hexagonal Zr$_{3}$Ag$_{2}$PdAl$_{3}$ (space group P$\bar{6}$2m) by SevenNet-l3i5 (machine-learned potential) -> shear modulus (Hill average) 27.66 GPa, Young's modulus (Hill average) 76.89 GPa, elastic constant C11 149.4 GPa, elastic constant C12 104.0 GPa, elastic constant C13 99.77 GPa, elastic constant C33 141.1 GPa